Simulation summary

DFT-PBEsol run on SrVO2 (R-3m) (remark: not the ground state; without LO-TO splitting) finished: maximum zone-center phonon frequency (no LO-TO splitting) = 437 cm^-1
r²SCAN+D3(BJ)-ATM run on CuAlS2 (P63/mmc), +1.2% uniaxial strain along [11-20] finished: computed smallest direct gap = 1.938 eV; vs observed: unstrained CuAlS2 (chalcopyrite, I-42d): band gap = 3.49 eV